First-principles data

RPBE on rescaled rev-vdW-DF2 geometries run on substitutional O at the Ni site 3.3 Å below the Ni/Si-terminated NiSi(010) surface, cell edges b₀ < a₀ < c₀, O sits off the site in the optimized structure (remark: the same calculation in rev-vdW-DF2 missed its lab check on pure metals) finished: energy of substituting oxygen from gaseous H₂O less H₂ for nickel, with the removed atom going to ferromagnetic solid nickel = 2.51 eV, impurity segregation energy, E(this site) − E(same site type 5.0 Å deep) = -0.18 eV
HSE06 ΔSCF on r2SCAN+rVV10 geometries run on amorphous Si3N4 with 4.3 NH2 and 4.3 NH per nm², surface Si atom (bonded to 4 N; 3.6 Å below the adsorbate-free surface's top heavy atom) beside intact adsorbed Sn(NMe2)4, coverage 0.86 per nm² (remark: its lab check passed, but had no case like this; one small patch, and a learned potential made the glass; the surface is metastable, as it has a lower form; partly dissociated, with a bond stretched by over 18%; a bond of the surface opens) finished: Si 2p3/2 binding energy (referenced to the vacuum level of the adsorbate-free surface, calibrated to one measured line) = 105.31 eV, binding energy offset of the silicon 2p3/2 photoemission peak from the substrate's own peak = 0.05 eV
LDA on r2SCAN+rVV10 geometries run on vacuum-separated HfO₂ (001) slab containing 8 cation planes and constructed from the non-centrosymmetric orthorhombic structure (space group Pca2_1), bulk polarization along c, both surfaces with 2 H₂O adsorbed apiece per 26 Å² cell, surface polarity assigned as cleaved (remark: the same calculation in r2SCAN+rVV10 missed its lab check; the film left that phase as it relaxed, and what it became depends on the search; rough, as the bare film leaves this phase) finished: ΔE_ads per H₂O vs. the bare slab (exothermic if negative) = -1.956 eV
harmonic transition-state theory on r2SCAN+rVV10//rev-vdW-DF2 run on SiCl₂F_ads → SiCl₂_ads + F_ads on silicon-terminated CoSi₂(111) (remark: the same calculation in rev-vdW-DF2 missed its lab check on barriers) finished: log10 of the forward rate constant in s⁻¹ at 200 °C = 6.6, log10 of the forward rate constant in s⁻¹ at 300 °C = 7.6, log10 of the forward rate constant in s⁻¹ at 400 °C = 8.4, log10 of the reverse reaction rate per site in s⁻¹ at unit coverages and 300 °C = 9.7
LAK on r2SCAN geometries run on amorphous In-Ga-Zn oxide (In:Ga:Zn = 1:1:2), In atom (bonded to 5 O; to 6 O without the defect; 2.53 Å from the defect) at an O vacancy holding one H (charge -1; as H on metal; the missing O was bonded to 1 In, 1 Ga and 2 Zn; nearest metals Zn at 1.9 Å, Zn at 1.9 Å, In at 2.5 Å, Ga at 2.9 Å and In at 3.4 Å) (remark: such values missed their lab check, which had only other elements; a learned potential made the glass; it may ionize in a larger cell; metals trap two of the electrons, and in HSE06 such forms are almost never as stable as charge +1; includes a lasting rearrangement of the glass) finished: quadrupole coupling constant C_Q of ¹¹⁵In = -342 MHz
a collision-limit estimate on ωB97M(2)//PBE0-D3(BJ) run on gas-phase reaction PMe2(OH) → PMe2 + OH (remark: not checked against measurements) finished: maximum possible log10 k∞ at 200 °C, k∞ in s⁻¹ = -27.0, maximum possible log10 k∞ at 300 °C, k∞ in s⁻¹ = -19.1, maximum possible log10 k∞ at 400 °C, k∞ in s⁻¹ = -13.6
r²SCAN run on silver interstitial in amorphous TaB₂, geometry-optimized from the largest cavities, site average (remark: this method missed its lab check; a learned potential made the glass; other atoms move most in some hops; single hops understate the barrier to diffusion) finished: lowest hopping barrier (single jump) = 2.25 eV, transition-state solution energy for the easiest hop, relative to bulk silver = 5.18 eV
ωB97M-V/SMD//B3LYP-D4 run on transition state in the aqueous cleavage of the Si-O bond of Si(OSiH3)3-OSiH3 (a cluster model of SiO2) by water (helped by H3PO4), 3 further explicit waters, etchant at 1 mol/L, direct path with no adduct; at this point: Si-O forms, Si-O breaks and 4 H transfers finished: bond order (Wiberg) of the Si–O linkage to the departing fragment = 0.47, intrinsic atomic orbital (IAO) charge on the Si center = 1.85 e, charge of the departing O atom in the intrinsic atomic orbital basis = -0.96 e, Wiberg index for the partially formed Si-O bond = 0.55
HSE06 run on rutile germania, H in an interstitial position next to As incorporated on the Ge sublattice, energetically preferred configuration in each charge state (remark: the pair may not be bound; not checked against measurements) finished: (0/2+) thermodynamic transition level above the valence band edge = 3.06 eV, ∂(ε(+2/0) − E_VBM)/∂P = 30 meV/GPa, linear pressure coefficient of E_CBM − ε(+2/0) = 23 meV/GPa
HSE06 run on Y/P co-doped tetragonal Hf₀.₅Zr₀.₅O₂ (P42/nmc) with 9.38% Y and 9.38% P on the cation sites, fully relaxed, single Hf₁₃Zr₁₃Y₃P₃O₆₄ SQS (remark: not checked against measurements; the tetragonal cell is distorted, and is tetragonal only on average) finished: one third of the trace of the optical dielectric tensor = 4.30
rev-vdW-DF2 run on NH₃* + F* -> NH₂* + HF* on Al/Ni-terminated NiAl (110) (remark: not checked against measurements) finished: reaction energy at infinite separation of the adsorbed species = 1.19 eV
HSE06 on r2SCAN geometries run on amorphous InZnO_x (In/Zn = 1/2), Zn atom (bonded to 4 O; 3.37 Å from the defect) at an O vacancy (charge +2; the missing O was bonded to 2 In and 2 Zn; nearest metals In at 2.2 Å, Zn at 2.3 Å, Zn at 2.4 Å, In at 2.6 Å and Zn at 3.4 Å) (remark: such values missed their lab check; a learned potential made the glass; includes a lasting rearrangement of the glass) finished: C_Q (e²qQ/h) of ⁶⁷Zn = -16.0 MHz
r2SCAN+rVV10 run on HI on amorphous SiO₂ with 4.1 OH/nm², adsorbed without dissociation, 0.69/nm² (remark: one small patch, and a learned potential made the glass; the surface is metastable, as it has a lower form) finished: net charge of the adsorbed species by Bader partitioning = 0.03 e, adsorption-induced vacuum level shift = 0.04 eV
r²SCAN run on amorphous GaZnO_x (Ga/Zn = 1/2), Ga atom (bonded to 4 O; 3.98 Å from the defect) at an O vacancy holding one H (charge -1; as H on metal; the missing O was bonded to 2 Ga and 1 Zn; nearest metals Ga at 1.6 Å, Ga at 1.7 Å, Zn at 2.1 Å, Zn at 2.6 Å and Zn at 3.5 Å) (remark: not checked against measurements; a learned potential made the glass; metals trap two of the electrons, and in HSE06 such forms are almost never as stable as charge +1; without the cell's charged background, about 0.2 eV higher per unit of positive charge; with the core hole its sign may differ) finished: initial-state chemical shift of the Ga 1s binding energy from its mean in the defect-free film = 0.28 eV, initial-state Ga 1s core-level shift (CLS) from the same atom's binding energy in the pristine structure = -0.06 eV
LDA run on GaN in the rock-salt (B1) structure with O replacing 12.5% of the anions and 4.17% of the cation sites left vacant for charge compensation, no applied stress or strain, modeled with a Ga₄₆N₄₂O₆ cell (remark: not checked against measurements) finished: a-axis lattice parameter = 4.192 Å
r²SCAN run on m-HfO₂ (P21/c) with Ce on 6.25% of cation sites, dopants filling adjacent cation planes in turn normal to the polar-phase b axis, no applied stress or strain, modeled with a Hf₃₀Ce₂O₆₄ cell finished: shortest pseudocubic lattice parameter = 5.145 Å, bpc (apc ≤ bpc ≤ cpc) = 5.204 Å, longest edge of the pseudocubic cell = 5.317 Å